## wurtzite HgTe (P63mc)
WC results
remark: doubtful: it includes the strain energy of another functional's geometry
total energy with respect to the P42/mnm structure: -36.47 meV atom⁻¹